DFT results

Within PBE+D3(BJ), MoWS4 (P-6m2) (+2% biaxial strain in the (0001) plane) is found to have a lattice parameter a of 3.214 Å, a lattice constant c of 12.02 Å, a ρ of 6.300 g/cm^3, an average nearest-neighbor distance ⟨d_NN⟩ of 2.417 Å, a shortest center-to-vertex distance in the W coordination polyhedron of 2.420 Å and a longest center-to-vertex distance in the W coordination polyhedron of 2.420 Å.
EuOs₄Bi₁₂ (Im3̄, no. 204) was studied in PBE+U, where its lattice parameter a equals 9.844 Å.
SiGe₂N₄ (P2₁/m, no. 11) (+0.5% biaxial strain in the (001) plane) was studied in DFT (r2SCAN), where its lattice parameter a equals 7.916 Å, its length of lattice vector b equals 3.035 Å, its lattice constant c equals 7.889 Å, its ρ equals 4.632 g/cm^3, its average nearest-neighbor distance ⟨d_NN⟩ equals 1.777 Å and its shortest center-to-vertex distance in the N coordination polyhedron equals 1.726 Å.
Within DFT-PBEsol, Pb₃Ge₂Se₅ (R3̄m, no. 166) (at 2 GPa) is found to have a lattice parameter a of 4.096 Å, a lattice constant c of 50.89 Å, a ρ of 7.829 g/cm^3, an average nearest-neighbor distance ⟨d_NN⟩ of 2.871 Å, a shortest center-to-vertex distance in the Se coordination polyhedron of 2.790 Å and a longest center-to-vertex distance in the Se coordination polyhedron of 3.000 Å.
MnPdAgIn (F4̄3m, no. 216) was studied in DFT-PBEsol, where its lattice parameter a equals 6.396 Å, its ρ equals 9.749 g/cm^3 and its average nearest-neighbor distance ⟨d_NN⟩ equals 2.770 Å.
ZrTiCu₂ (Cm, no. 8) was studied in DFT-PBEsol, where its lattice parameter a equals 8.800 Å, its length of lattice vector b equals 6.343 Å, its lattice constant c equals 7.308 Å, its ρ equals 7.217 g/cm^3, its average nearest-neighbor distance ⟨d_NN⟩ equals 2.619 Å and its interaxial angle β in the conventional cell equals 115.7 °.
CuGaCd (Pmmm, no. 47) (-0.75% biaxial strain in the (001) plane) was studied in DFT-PBEsol, where its lattice parameter a equals 2.753 Å, its length of lattice vector b equals 4.090 Å, its lattice constant c equals 4.633 Å, its ρ equals 7.821 g/cm^3, its average nearest-neighbor distance ⟨d_NN⟩ equals 2.542 Å and its shortest center-to-vertex distance in the Cu coordination polyhedron equals 2.465 Å.
Within DFT (r2SCAN), Pt3Pd5Si8 (Pm) is found to have a lattice parameter a of 5.597 Å, a length of lattice vector b of 3.524 Å, a lattice constant c of 12.10 Å, a ρ of 9.338 g/cm^3, an average nearest-neighbor distance ⟨d_NN⟩ of 2.430 Å and an interaxial angle β in the conventional cell of 90.00 °.
TiTaSiGe (Pmmm, no. 47) (-1% biaxial strain in the (001) plane) was studied in DFT (r2SCAN), where its lattice parameter a equals 3.563 Å, its length of lattice vector b equals 4.601 Å, its lattice constant c equals 7.590 Å, its ρ equals 8.795 g/cm^3, its average nearest-neighbor distance ⟨d_NN⟩ equals 2.589 Å and its shortest center-to-vertex distance in the Ta coordination polyhedron equals 2.628 Å.
CsP4F13 (I-4) was studied in DFT-PBEsol (remark: doubtful), where its lattice parameter a equals 9.744 Å and its lattice constant c equals 6.799 Å.
KBiPb₂O₆ (I4̄2m, no. 121) was studied in DFT (r2SCAN), where its lattice parameter a equals 5.848 Å and its Pb-site bond length averaged over the 6 nearest neighbours equals 2.167 Å.
Hf5CN4 (R-3m) (-1% uniaxial strain along [0001]) was studied in DFT-PBEsol, where its lattice parameter a equals 3.206 Å, its lattice constant c equals 38.62 Å, its ρ equals 13.92 g/cm^3, its average nearest-neighbor distance ⟨d_NN⟩ equals 2.245 Å, its shortest center-to-vertex distance in the C coordination polyhedron equals 2.253 Å and its longest center-to-vertex distance in the C coordination polyhedron equals 2.253 Å.
RuCoPdNi (Pmmm) was studied in DFT-PBE, where its lattice parameter a equals 3.537 Å, its length of lattice vector b equals 3.774 Å, its lattice constant c equals 3.888 Å, its ρ equals 10.40 g/cm^3, its average nearest-neighbor distance ⟨d_NN⟩ equals 2.586 Å and its shortest center-to-vertex distance in the Ni coordination polyhedron equals 2.586 Å.
Mg₂CdZnO₄ (C2/m, no. 12) (-1% biaxial strain in the (100) plane) was studied in DFT-PBEsol, where its lattice parameter a equals 10.81 Å, its length of lattice vector b equals 6.143 Å, its lattice constant c equals 7.499 Å, its ρ equals 5.812 g/cm^3, its average nearest-neighbor distance ⟨d_NN⟩ equals 2.139 Å and its shortest center-to-vertex distance in the Mg coordination polyhedron equals 2.152 Å.
Within PBE+U, SrGdBi₃ (Pnna, no. 52) is found to have a lattice parameter a of 15.80 Å, a length of lattice vector b of 6.622 Å and a lattice constant c of 6.456 Å.
Within DFT-PBE, Ti₆CoAs₄ (C2/m, no. 12) is found to have a lattice parameter a of 14.41 Å, a length of lattice vector b of 3.560 Å, a lattice constant c of 13.79 Å and an interaxial angle β in the conventional cell of 102.9 °.
Within DFT (r2SCAN), Sn₂SiGe₃ (Cm, no. 8) (+1% uniaxial strain along [010]) is found to have a lattice parameter a of 15.62 Å, a length of lattice vector b of 4.211 Å, a lattice constant c of 9.953 Å, a ρ of 5.105 g/cm^3, an average nearest-neighbor distance ⟨d_NN⟩ of 2.506 Å and a shortest center-to-vertex distance in the Ge coordination polyhedron of 2.387 Å.
Within DFT (LDA), SnSi₁₁ (R3, no. 146) is found to have a lattice parameter a of 6.687 Å, a lattice constant c of 19.16 Å, a ρ of 2.871 g/cm^3, an average nearest-neighbor distance ⟨d_NN⟩ of 2.351 Å, a shortest center-to-vertex distance in the Sn coordination polyhedron of 2.530 Å and a longest center-to-vertex distance in the Sn coordination polyhedron of 2.531 Å.
Li₃Ag₃Sn₂ (Pmm2, no. 25) was studied in DFT-PBE, where its lattice parameter a equals 4.777 Å, its length of lattice vector b equals 6.137 Å, its lattice constant c equals 5.023 Å, its ρ equals 6.562 g/cm^3, its average nearest-neighbor distance ⟨d_NN⟩ equals 2.884 Å and its shortest center-to-vertex distance in the Li coordination polyhedron equals 2.853 Å.
Within DFT-PBE, Zr2CSi (Pmmn) is found to have a lattice parameter a of 3.311 Å, a length of lattice vector b of 5.162 Å, a lattice constant c of 7.615 Å, a ρ of 5.679 g/cm^3 and an average nearest-neighbor distance ⟨d_NN⟩ of 2.379 Å.
In experiments on Ge2InSbTe5 (trigonal, P-3m1), the density is 6.4356 g/cm³ (X-ray density from lattice parameters). Within r2SCAN+rVV10, Ge2InSbTe5 (P3m1) is found to have a lattice parameter a of 4.208 Å, a lattice constant c of 17.42 Å, a ρ of 6.338 g/cm^3, an average nearest-neighbor distance ⟨d_NN⟩ of 2.900 Å, a shortest center-to-vertex distance in the In coordination polyhedron of 2.894 Å and a longest center-to-vertex distance in the In coordination polyhedron of 3.099 Å.
cubic PbVO3 (Pm-3m) (spins alternating (001) planes) was studied in DFT-PBE, where its lattice parameter a equals 3.899 Å, its ρ equals 8.577 g/cm^3 and its average nearest-neighbor distance ⟨d_NN⟩ equals 2.107 Å.
TiVO₄ (Cmmm, no. 65) (+1.2% biaxial strain in the (100) plane) was studied in DFT-PBEsol, where its lattice parameter a equals 6.413 Å, its length of lattice vector b equals 6.580 Å, its lattice constant c equals 2.911 Å, its ρ equals 4.402 g/cm^3, its average nearest-neighbor distance ⟨d_NN⟩ equals 1.931 Å and its shortest center-to-vertex distance in the V coordination polyhedron equals 1.930 Å.
When unstrained SnSe2 (P-3m1) is measured, a = 3.81, c = 6.14 Å (single crystal). When unstrained SnSe2 (trigonal, P-3m1) is measured, the density is 6.01 g/cm³. Within PBE+D3(BJ), 1T-SnSe₂ (-3% uniaxial strain along [1-100]) is found to have a lattice parameter a of 3.762 Å, a lattice constant c of 6.078 Å, a ρ of 6.053 g/cm^3, an average nearest-neighbor distance ⟨d_NN⟩ of 2.698 Å, a shortest center-to-vertex distance in the Sn coordination polyhedron of 2.698 Å and a longest center-to-vertex distance in the Sn coordination polyhedron of 2.731 Å.